Simulation summary

| compound | symmetry | system | method | first-step weight loss due to O2 release [%] |
|---|---|---|---|---|
| Fe3O4 | I41/amd | species: O2, start: crystal | r²SCAN+U | 27.6 |
| CsLaO5Tl2 | P4/mmm, #123 | - | r2SCAN | 3.5 |
| CrO4Rb2 | P-3m1, #164 | - | r²SCAN+U | 5.6 |
| O4PbRa2 | Pnma, #62 | - | r2SCAN | 2.2 |
| ILiO4 | P2/c, #13 | species: O2, start: crystal | rev-vdW-DF2 | 8.1 |
| FeNa4O5 | C2/m, #12 | - | r²SCAN+U | 7.0 |
| ordered Cs0.5K0.5O | P-62m, #189 | - | r2SCAN | 3.9 |
| K2TlYO4 | P2/m | - | r2SCAN | 3.7 |